Computed values

Y₂Ga₆As₃N₅ (Amm2) by PET-MAD-S 1.6 (machine-learned potential) (remark: doubtful: the cell and its end members may not have kept one structure) => ΔH_mix relative to YGa₃N₄ (Pmm2) and YGa₃As₄ (Pmm2) 126.9 meV per atom